Q: What does harmonic transition-state theory on RPBE//rev-vdW-DF2 give for the reaction AlH(hfac)* → AlH* + hfac* on Al/Cu-terminated θ-CuAl2(101) (hfac: hexafluoroacetylacetonate) (remark: the saddle has no imaginary mode on a rigid slab)?
A: The log10 kf(200 °C) in s⁻¹ is -0.2, the log10 kf(300 °C) in s⁻¹ is 2.2 and the log10 kf(400 °C) in s⁻¹ is 3.9.

Task: estimate the harmonic transition-state theory on r2SCAN+rVV10//rev-vdW-DF2 result for the reaction CH2NCHCH* → CHCHN* + CH2* on Al-terminated Ni2Al3(10-11) (remark: the same calculation in rev-vdW-DF2 missed its lab check on barriers).
Answer: log10 kf(200 °C) in s⁻¹ 2.7, log10 kf(300 °C) in s⁻¹ 4.6, log10 kf(400 °C) in s⁻¹ 6.0 and common logarithm of the rate constant of the back reaction in s⁻¹ per site, at 300 °C and unit coverages -5.1

Task: estimate the harmonic transition-state theory on RPBE//rev-vdW-DF2 result for cleavage of chlorine from surface-bound MoCl4, with MoCl3 and Cl both staying adsorbed, on Mo5Si3(110) terminated by silicon (remark: a bond is so stretched that an adsorbate may be little more than its pieces; the path may not begin at the reactant's pose; it probably has a faster way to split).
Answer: log10 kf(200 °C) in s⁻¹ 12.6, log10 kf(300 °C) in s⁻¹ 12.6 and log10 kf(400 °C) in s⁻¹ 12.7

Task: estimate the harmonic transition-state theory on optB88-vdW//rev-vdW-DF2 result for the reaction CCO* → C2* + O* on Rh(100) (remark: the same calculation in rev-vdW-DF2 missed its lab check on barriers).
Answer: log10 kf(200 °C) in s⁻¹ -14.3, log10 kf(300 °C) in s⁻¹ -9.7, log10 kf(400 °C) in s⁻¹ -6.5 and common logarithm of the rate constant of the back reaction in s⁻¹ per site, at 300 °C and unit coverages -1.1

Q: What does harmonic transition-state theory on rev-vdW-DF2 give for the reaction Ru(acac)2(CO)2* + O* → Ru(acac)(CO)2* + CH3C(O)2CHC(CH3)O* on Ru(0001) precovered with 5.0 O per nm² (1.59 nm² cell, acac: acetylacetonate) (remark: this method missed its lab check on clean surfaces' barriers; a lower path, on which other bonds change too, may exist; only an estimate, as no saddle converged; may be too fast, as any rise to the separated fragments isn't counted)?
A: The log10 of the forward rate constant in site⁻¹ s⁻¹ at 200 °C and unit coverages is 0.0, the log10 of the forward rate constant in site⁻¹ s⁻¹ at 300 °C and unit coverages is 2.4 and the log10 of the forward rate constant in site⁻¹ s⁻¹ at 400 °C and unit coverages is 4.1.

Task: estimate the harmonic transition-state theory on RPBE//rev-vdW-DF2 result for the reaction Al(C2H5)2(Cp)* → Al(C2H5)(Cp)* + C2H5* on Al-terminated RuAl(100) (remark: an adsorbate's ring lies on the surface, and has nearly left its metal).
Answer: log10 kf(200 °C) in s⁻¹ 3.8, log10 kf(300 °C) in s⁻¹ 5.4 and log10 kf(400 °C) in s⁻¹ 6.5

Task: estimate the harmonic transition-state theory on r2SCAN+rVV10//rev-vdW-DF2 result for the loss of one F atom from adsorbed MoF5 to the Mo(110) surface, leaving MoF4* and F*, at a C2H5 precoverage of 3.6 per nm² (slab cell with a surface area of 1.12 nm²) (remark: the same calculation in rev-vdW-DF2 missed its lab check on clean surfaces' barriers; it may split as it lands; may be too fast, as any rise to the separated fragments isn't counted).
Answer: log10 kf(200 °C) in s⁻¹ 9.0, log10 kf(300 °C) in s⁻¹ 9.7 and log10 kf(400 °C) in s⁻¹ 10.1

Task: estimate the harmonic transition-state theory on r2SCAN+rVV10//rev-vdW-DF2 result for H elimination from adsorbed cyclo[C(CHCH2)CCCHCH] to adsorbed cyclo[C(CHCH)CCCHCH] plus adsorbed H on the Al-terminated NiAl(100) surface (remark: the same calculation in rev-vdW-DF2 missed its lab check on barriers).
Answer: log10 kf(200 °C) in s⁻¹ 5.8, log10 kf(300 °C) in s⁻¹ 7.2, log10 kf(400 °C) in s⁻¹ 8.1 and common logarithm of the rate constant of the back reaction in s⁻¹ per site, at 300 °C and unit coverages 4.6

Task: estimate the harmonic transition-state theory on r2SCAN+rVV10//rev-vdW-DF2 result for scission of surface-bound CH3C into surface-bound CH3 and a carbon adatom on Ir(100) (remark: the same calculation in rev-vdW-DF2 missed its lab check on barriers).
Answer: log10 kf(200 °C) in s⁻¹ -2.5, log10 kf(300 °C) in s⁻¹ 0.2, log10 kf(400 °C) in s⁻¹ 2.1 and common logarithm of the rate constant of the back reaction in s⁻¹ per site, at 300 °C and unit coverages 2.3

Q: What does harmonic transition-state theory on RPBE//rev-vdW-DF2 give for the dissociation of SiHBr* into SiH* and Br* on the Si-terminated HfSi(210) surface (lattice parameters b < c < a)?
A: The log10 kf(200 °C) in s⁻¹ is 12.3, the log10 kf(300 °C) in s⁻¹ is 12.4, the log10 kf(400 °C) in s⁻¹ is 12.4 and the common logarithm of the rate constant of the back reaction in s⁻¹ per site, at 300 °C and unit coverages is 10.2.

Task: estimate the harmonic transition-state theory on r2SCAN+rVV10//rev-vdW-DF2 result for the reaction SiFN(CH3)2* → N(CH3)2* + SiF* on Si/Ti-terminated C54-TiSi2(131) (axes a < b < c) (remark: the same calculation in rev-vdW-DF2 missed its lab check on barriers).
Answer: log10 kf(200 °C) in s⁻¹ 8.7, log10 kf(300 °C) in s⁻¹ 9.5, log10 kf(400 °C) in s⁻¹ 10.1 and common logarithm of the rate constant of the back reaction in s⁻¹ per site, at 300 °C and unit coverages 11.5

Task: estimate the harmonic transition-state theory on rev-vdW-DF2 result for the surface reaction CH3CHO* → CH3CO* + H* over η2-CuAl(001) (Al/Cu termination, b < c < a setting) (remark: this method missed its lab check on barriers).
Answer: log10 kf(200 °C) in s⁻¹ 7.1, log10 kf(300 °C) in s⁻¹ 8.1, log10 kf(400 °C) in s⁻¹ 8.8, common logarithm of the rate constant of the back reaction in s⁻¹ per site, at 300 °C and unit coverages 10.5 and base-10 logarithm of the reactive sticking coefficient at 300 °C 0.0

Task: estimate the harmonic transition-state theory on r2SCAN+rVV10//rev-vdW-DF2 result for dissociation of adsorbed SiH3N(CH3)2 into adsorbed N(CH3)2 and SiH3 on the Si-terminated (112) surface of tetragonal MoSi2 carrying 5.6 I atoms per nm² (slab cell with a surface area of 1.24 nm²) (remark: the same calculation in rev-vdW-DF2 missed its lab check on clean surfaces' barriers; the surface itself rearranges; the layer rearranges into a higher form than its reference, and a lower one may exist; the search may have missed a lower arrangement of the layer; may be too fast, as any rise to the separated fragments isn't counted).
Answer: log10 kf(200 °C) in s⁻¹ -1.4, log10 kf(300 °C) in s⁻¹ 1.1, log10 kf(400 °C) in s⁻¹ 2.9 and log10(sr) at 300 °C, with sr the reactive sticking coefficient without blocking by the layer -13.6